Simulation summary

Task: estimate the PBEsol on HSE06 geometries result for Ca on Hf's site next to N on O's site in monoclinic HfO2 (space group P21/c) (charge +1, spin 1, on the O site with 3 Hf at a mean 2.08 Å, about C1 symmetry, nucleus: Hf with 7 O at 2.03 to 2.36 Å, 3.13 Å from the atom with the most spin).
Answer: integrated spin magnetization in the atom's Voronoi volume 0.018 electrons